Within DFT (r2SCAN), tetragonal Y5Cu4Au (P4/mmm) (remark: metallic, and in good metals electrons carry most of the heat) is found to have a B/G of 2.11, a longitudinal elastic wave velocity (v_l) of 4.27 km/s, a transverse acoustic velocity of 2.30 km/s, a Debye sound velocity v_D of 2.56 km/s, a T_D of 276 K and a minimum phonon thermal conductivity of 0.64 W/(m K).